Computed values

Formula	Symmetry	Case	Method	Remark	Result
BeCdGe2Bi4	I-4, tetragonal	in the BeCdSn2Bi4 lattice	LDA	-	DOS within ~0.2 eV of E_F 0.182 states/eV per atom
WTi2	I4/mmm, tetragonal	+3% isotropic strain within the (001) plane	vdW-DF2	-	DOS within ~0.2 eV of E_F 1.953 states/eV per atom; mean magnitude of the group velocity on the Fermi surface 2.317 10⁵ m/s; total energy per atom referenced to zero strain 12.07 meV atom⁻¹; mean biaxial stress (tension positive) 3.132 GPa
nickel germanide	P213, cubic	-	WC	-	DOS within ~0.2 eV of E_F 0.413 states/eV per atom
TiWVC3	P3m1	+0.5% biaxial strain in the (10-10) plane	PBEsol+SOC	-	DOS within ~0.2 eV of E_F 0.489 states/eV per atom
PtCaSiGe2	I4mm, tetragonal	under biaxial strain of +2.4% in the (110) plane, other dimensions fixed	WC	-	DOS within ~0.2 eV of E_F 0.341 states/eV per atom
Ga2FeSi	P63/mmc, hexagonal	in the FeAl2Si lattice	r2SCAN	-	DOS within ~0.2 eV of E_F 0.345 states/eV per atom
LuRu3B	Pm-3m	-	r2SCAN	-	DOS within ~0.2 eV of E_F 1.283 states/eV per atom
sodium ozonide	Imm2, orthorhombic	-	MS0	-	DOS within ~0.2 eV of E_F 0.355 states/eV per atom; mean magnitude of the group velocity on the Fermi surface 2.113 10⁵ m/s
ordered Si0.5Sn0.5	P-4m2, tetragonal	-	optPBE-vdW	-	DOS within ~0.2 eV of E_F 0.071 states/eV per atom
AgPt	P-3m1, trigonal	in the AuAg lattice	optPBE-vdW	-	DOS within ~0.2 eV of E_F 0.956 states/eV per atom; mean magnitude of the group velocity on the Fermi surface 3.888 10⁵ m/s
SnW2Ti	Ama2, orthorhombic	-	LDA	-	DOS within ~0.2 eV of E_F 0.461 states/eV per atom
SnIn	P4/mmm, tetragonal	under uniaxial strain of +1% in the [100] direction	PBEsol	-	DOS within ~0.2 eV of E_F 0.508 states/eV per atom; mean magnitude of the group velocity on the Fermi surface 11.51 10⁵ m/s
CuCa2	I4/mmm, tetragonal	-	HISS	doubtful	DOS within ~0.2 eV of E_F 0.731 states/eV per atom
Mo3TaC2N2	P3m1, trigonal	-	MS0	-	DOS within ~0.2 eV of E_F 0.291 states/eV per atom
Nb2Cu	P4/nmm	on the lattice of Nb2Au	r2SCAN	-	DOS within ~0.2 eV of E_F 0.785 states/eV per atom; direction-averaged Drude plasma frequency 4.534 eV; ab-plane unscreened plasma frequency 4.811 eV; unscreened plasma frequency along c 3.923 eV; directionally averaged resistivity–mean free path product 10.95 10⁻¹⁶ Ω m²; ab-plane ρ × λ 9.376 10⁻¹⁶ Ω m²
Zn5Co	R32, rhombohedral	-	optB88-vdW	-	DOS within ~0.2 eV of E_F 0.432 states/eV per atom
SnNi3N	Pm-3m, cubic	under biaxial strain of +3% in the (111) plane, other dimensions fixed	BLYP	-	DOS within ~0.2 eV of E_F 0.994 states/eV per atom; total energy per atom referenced to zero strain 19.49 meV atom⁻¹; mean biaxial stress (tension positive) 7.720 GPa
Ni2HfSi2	I4/mmm, tetragonal	-	LDA	-	DOS within ~0.2 eV of E_F 0.519 states/eV per atom
Ti2SiC	P4/mmm, tetragonal	under uniaxial strain of +1% in the [100] direction	TPSS	-	DOS within ~0.2 eV of E_F 0.198 states/eV per atom; mean magnitude of the group velocity on the Fermi surface 3.478 10⁵ m/s
InHf3N	Pmmm, orthorhombic	-	LDA	-	DOS within ~0.2 eV of E_F 0.642 states/eV per atom
Rh3Ga	I4/mmm, tetragonal	-	HSE06	-	DOS within ~0.2 eV of E_F 0.316 states/eV per atom; mean magnitude of the group velocity on the Fermi surface 4.047 10⁵ m/s
V6IrNi	Pm-3	-	OFR2	-	DOS within ~0.2 eV of E_F 0.984 states/eV per atom
Nb2HfZrN4	P3m1, trigonal	-	PBEsol	-	DOS within ~0.2 eV of E_F 0.311 states/eV per atom; isotropic shear modulus μ (Hill approximation) 169.0 GPa; E_Hill 427.4 GPa; second-order elastic constant C11 544.3 GPa; second-order elastic constant C12 168.5 GPa; second-order elastic constant C13 181.2 GPa
Rh2LaGe2	I4/mmm, tetragonal	-	r2SCAN	-	DOS within ~0.2 eV of E_F 0.499 states/eV per atom; direction-averaged Drude plasma frequency 4.059 eV; ab-plane unscreened plasma frequency 3.241 eV; unscreened plasma frequency along c 5.331 eV; directionally averaged resistivity–mean free path product 16.65 10⁻¹⁶ Ω m²; ab-plane ρ × λ 23.24 10⁻¹⁶ Ω m²
MgTa3	P4/mmm, tetragonal	-	r2SCAN+SOC	-	DOS within ~0.2 eV of E_F 0.753 states/eV per atom; mean magnitude of the group velocity on the Fermi surface 3.689 10⁵ m/s
GaPd2ZnSr	I-4m2, tetragonal	-	r2SCAN+rVV10	-	DOS within ~0.2 eV of E_F 0.395 states/eV per atom
Ga5N4As	Imm2, orthorhombic	-	r2SCAN+rVV10	-	DOS within ~0.2 eV of E_F 0.051 states/eV per atom
TaPt	Cmcm	-	r2SCAN+rVV10	-	DOS within ~0.2 eV of E_F 0.768 states/eV per atom; mean magnitude of the group velocity on the Fermi surface 3.602 10⁵ m/s
GaIn3PSb3	R3m, rhombohedral	-	HSE06	-	DOS within ~0.2 eV of E_F 0.023 states/eV per atom
TaLaPO	P4/nmm, tetragonal	-	PBEsol	-	DOS within ~0.2 eV of E_F 0.409 states/eV per atom
TaNb2Al	P4/mmm	-	r2SCAN+SOC	-	DOS within ~0.2 eV of E_F 0.582 states/eV per atom
ordered W0.75Mo0.25	Pm-3n, cubic	-	PBEsol	-	DOS within ~0.2 eV of E_F 0.350 states/eV per atom; isotropic shear modulus μ (Hill approximation) 136.8 GPa; E_Hill 357.7 GPa; second-order elastic constant C11 615.7 GPa; second-order elastic constant C12 156.3 GPa; second-order elastic constant C44 95.41 GPa